Task: estimate the r2SCAN+rVV10 result for a free-standing (111) film of 4 cation layers cut from polar orthorhombic (Pca21) HfO2 (polar axis c, with 1 × (OH⁻ added on the positive face and H⁺ added on the negative face) per 45 Å² cell) (remark: not checked against measurements).
Answer: vertical distance from cation layer 1 to cation layer 2, counted from the surface with positive bound charge 2.949 Å, vertical distance from cation layer 2 to cation layer 3, counted from the surface with positive bound charge 2.937 Å and vertical distance from cation layer 3 to cation layer 4, counted from the surface with positive bound charge 2.925 Å

Q: What does ωB97M(2)//PBE0-D3(BJ) give for the gas-phase reaction Pd(hfac)2 + H2 → PdH(hfac) + Hhfac (hfac: hexafluoroacetylacetonato) (remark: not checked against measurements)?
A: The 298 K reaction enthalpy is 156.9 kJ/mol.

Q: What does ωB97M-V/SMD//B3LYP-D4 with no outer waters give for [TaO(C3H2O4)(OH)2(H2O)]− in water (distorted octahedral, singlet, ligand bound by 2 carboxyl O; ligand, in any protonation state: malonate)?
A: The highest occupied molecular orbital (HOMO) energy is -10.079 eV, the lowest virtual orbital energy εL (possibly a diffuse state) is 0.752 eV, the continuum solvation energy is -327.6 kJ/mol and the magnitude of the dipole moment with the center of mass as origin is 9.69 D.

Q: What does r2SCAN-D4//ωB97X-D3(BJ) give for dissociative electron ionisation of an isolated SiCl2(OH) molecule into SiCl2⁺, neutral OH and 2 outgoing electrons (remark: not checked against measurements)?
A: The thermodynamic threshold energy at 0 K is 13.07 eV.

Task: estimate the r2SCAN+rVV10//rev-vdW-DF2 result for the reaction Rh(EtCp)(cod)* → Rh(cyclo[C(CHCH3)CHCHCHCH])(cod)* + H* on Rh(111) (cod: 1,5-cyclooctadiene) (remark: this method puts whole depositions too far uphill; the slab's lower magnetic state isn't used).
Answer: ΔE of reaction with adsorbates at infinite separation -2.10 eV

Q: What does ωB97M-V/SMD//B3LYP-D4 with 12 explicit outer waters give for [Co(CH2N5)(H2O)5]⁺ in aqueous solution (octahedral, quartet, ligand bound by 1 ring N; ligand, in any protonation state: 5-aminotetrazolate)?
A: The net IAO charge on the outer-sphere waters is 0.26 e.

Q: What does transition-state theory on rev-vdW-DF2//r2SCAN+rVV10 give for the reaction SiH4(g) → SiH3* + H* (dissociative adsorption; SiH3 goes to the Ge atom and H to the Si atom) at the two atoms of one dimer (bare Si and bare Ge) on Si(001)-(2×1):H surface, apart from the reacting sites (2.36 nm² supercell) (remark: r2SCAN+rVV10 missed its lab check on barriers)?
A: The log10 of the surface reaction rate constant in s⁻¹, starting from the adsorbed state, at 800 °C is 10.4.

Task: estimate the r2SCAN on HSE06 geometries result for interstitial H next to interstitial H in α-Al2O3 [R-3c] (charge -1, spin 1/2, about C1 symmetry, nucleus: O with 4 Al at 1.86 to 1.95 Å and 1 H at 2.03 Å, 2.03 Å from the atom with the most spin) (remark: this charge is never the stable one).
Answer: ¹⁷O quadrupole coupling constant 2.09 MHz and integrated spin magnetization in the atom's Voronoi volume 0.052 electrons

Q: What does transition-state theory on RPBE//r2SCAN+rVV10 give for the reaction SiH2Cl* → SiH2* + Cl* (decomposition of an adsorbed fragment; the group's Cl moves to a surface Si atom that is three or more bonds from its site, and its Si atom bonds to a surface Si atom that is two bonds from its site) at the two atoms of one dimer (Si-SiH2Cl and Si-Cl) on otherwise bare Si(001)-(2×1) strained +1.5% in plane (2.44 nm² supercell) (remark: r2SCAN+rVV10 missed its lab check on barriers; a bare dimer is flat rather than buckled in some state; on this stretched face a flat dimer may be lower; the path was followed in a higher electronic state)?
A: The log10(k/s⁻¹) from the start of the reaction path at 400 °C is 5.2, the log10(k/s⁻¹) from the start of the reaction path at 600 °C is 6.8, the log10(k/s⁻¹) from the start of the reaction path at 800 °C is 7.8 and the log10(k/s⁻¹) from the start of the reaction path at 1000 °C is 8.5.

Q: What does r2SCAN+rVV10 give for ilmenite-type YAlO3 (stress-free, space group R-3) (remark: not checked against measurements; the ilmenite-type cell's phonons weren't tested)?
A: The smallest lattice constant is 5.196 Å, the median cell edge length is 5.196 Å, the maximum cell edge length, max(a, b, c) is 14.350 Å, the volume per formula unit is 55.91 Å³ and the maximum atomic displacement from ideal positions is 0.10 Å.

Task: estimate the PBEsol on r2SCAN+rVV10 geometries result for polar o-phase (Pca21) HfO2(001) with RuAl(110) top and bottom contacts shorted together (tFE = 8 cation layers, RuAl (CsCl type) strained to the FE, abrupt interfaces, single domain, P referenced to Fm-3m fluorite) (remark: not checked against measurements).
Answer: electric field in the film perpendicular to the interfaces (positive in the polarisation direction) 2.4 MV/cm

Task: estimate the HSE06 on r2SCAN geometries result for an O atom (bonded to 1 In and 2 Ga at 1.90 to 2.17 Å) in In-Ga-Zn oxide (amorphous, 1:2:1 metal atomic ratio) (defect-free, melt-quenched sample 1) (remark: such values missed their lab check; a learned potential made the glass).
Answer: electric quadrupole coupling constant C_Q of the O-17 nucleus 5.23 MHz

Q: What does r2SCAN+rVV10 give for rock-salt GaN co-doped with 16.7 at.% Ca and 16.7 at.% Zr (cation basis) (σ = 0, single SQS configuration, Ga32Ca8Zr8N48)?
A: The crystal volume per cation-sublattice site is 22.86 Å³.

Task: estimate the transition-state theory on HSE06-D3(BJ)//r2SCAN+rVV10 result for the etch step (*Ge)2(*GeH)GeF + HF(g) + H2O(g) → (*Ge)(*GeH)GeF2 + *GeH + H2O(g) (HF breaking the Ge-Ge back bond, with H2O as the proton's relay) on H-Ge(100) surface (2×1, 1 H on each dimer atom) (cell area 1.28 nm²) (remark: r2SCAN+rVV10 missed its lab check on barriers).
Answer: log10 k (k in s⁻¹, reaction from the adsorbed state, 25 °C) -16.3, log10 k (k in s⁻¹, reaction from the adsorbed state, 250 °C) -3.8 and log10 k (k in s⁻¹, reaction from the adsorbed state, 600 °C) 2.8

Task: estimate the RPBE result for a single Mo adatom on Mo(110), with half a layer of O in threefold hollows (2×1) (reactive adsorption included) (remark: the same calculation in r2SCAN+rVV10 missed its lab check; it reacts with the surface, and a lower structure may well be missing).
Answer: adatom binding energy Eb, free-atom reference (positive = bound) 3.63 eV

Q: What does PBE0-D3(BJ)//ωB97X-D3(BJ) give for the gas-phase reaction CoCp(CO) + Si(NH2)(OSiH3)3 → CoH(NHSi(OSiH3)3)Cp(CO) (second reactant: a molecular model of an amino group on oxide; surface modeled: silicon oxynitride) (remark: not checked against measurements)?
A: The ΔHr(T = 298 K) is 43.1 kJ/mol.